DFT results

Ti4FeRh3 intermetallic (space group P4/mmm, tetragonal) was studied in DFT (r2SCAN), where its resistivity–mean free path product along the worst axis equals 13.8 ×10⁻¹⁶ Ω m² and its transport spin polarization equals 25 %.
Li5NiCl8 (space group Cmmm) was studied in r2SCAN+U, where its hole eff. mass (b direction) equals 6.4 m0, its effective hole mass parallel to a equals 15 m0 and its hole effective mass along c equals 20 m0.
gold monosulfide (space group C2/c, monoclinic) was studied in DFT (r2SCAN), where its ε2 at 0.5 eV excluding the intraband (Drude) term equals 42, its ε2 at 0.75 eV excluding the intraband (Drude) term equals 14, its ε2 at 1 eV excluding the intraband (Drude) term equals 5.9, its ε2 at 1.25 eV excluding the intraband (Drude) term equals 3.6, its ε2 at 1.5 eV excluding the intraband (Drude) term equals 3.2 and its ε2 at 2 eV excluding the intraband (Drude) term equals 4.7.
Within r2SCAN + SOC, SrGeTeO6 (space group P312) is found to have a valence-band spin-splitting energy of 2 meV and a spin splitting of the conduction band of 0.00 meV.
Within DFT (r2SCAN), YCu3Ga2 intermetallic (space group Cmmm, orthorhombic) is found to have a real part of the dielectric function at 633 nm of -1.3 and an imaginary relative permittivity (2nk) at 633 nm of 16.
Cs2KIrO6 (space group Fm-3m) was studied in hybrid DFT (HSE06), where its theoretical electronic band gap equals 1.54 eV.
La2Pd5P2 (lanthanum palladium phosphide) (space group P4/mmm, tetragonal) was studied in DFT (r2SCAN), where its CIELAB lightness L* equals 78, its CIELAB a* equals -2, its CIE 1976 b* coordinate equals 5 and its C*ab equals 6.
Within DFT (r2SCAN), ErRu2Ge2 (erbium ruthenium germanide) (space group I4/mmm, tetragonal) is found to have an ε2 at 3 eV excluding the intraband (Drude) term of 9.5 and an ε2 at 5 eV excluding the intraband (Drude) term of 9.1.
La2RuIrIn4 intermetallic (space group Amm2, orthorhombic) was studied in DFT (r2SCAN), where its density of states at the Fermi level equals 0.38 per eV per atom.
Within DFT (r2SCAN), MgAg2Ga3 intermetallic (space group Pmc21, orthorhombic) is found to have a density of states at the Fermi level of 0.30 per eV per atom.
Within hybrid DFT (HSE06), Y3GaTe2 (yttrium gallium telluride) (space group Immm, orthorhombic) is found to have a theoretical electronic band gap of 0.00 eV.
Within DFT (r2SCAN), MgNb4Pt5 intermetallic (space group P4/mmm, tetragonal) is found to have a Mg–Pt nearest-neighbor distance of 2.76 Å, a Nb–Pt nearest-neighbor distance of 2.81 Å, a minimum Nb–Nb interatomic distance of 2.83 Å and a minimum Pt–Pt interatomic distance of 2.83 Å.
Within DFT (r2SCAN), BaPdAl4 intermetallic (space group Cmcm, orthorhombic) is found to have a 400–700 nm absorption cross section per volume of a sphere in water in the small-particle limit of 16 μm²/μm³ and a 700–1350 nm absorption cross section per volume of a sphere in water in the small-particle limit of 4.2 μm²/μm³.
Within hybrid DFT (HSE06), copper(I) sulfate (space group C2/c, monoclinic) is found to have a theoretical electronic band gap of 3.05 eV.
TmPtAl intermetallic (space group Pnma, orthorhombic) was studied in DFT (r2SCAN), where its unscreened intraband plasma energy equals 3.81 eV, its lowest bare plasma energy over all polarisations equals 3.05 eV, its lowest plasmon frequency equals 15.32 eV, its localised surface plasmon Q factor (−ε1/ε2) for 633 nm light equals 0.19, its solar absorptance of an opaque sample equals 42 % and its luminous transmittance of a 10 nm thick film equals 31 %.
Within r2SCAN+U, BaFe2CmO5 (space group P4/mmm) is found to have a cell volume per atom of 13.2 Å3/atom.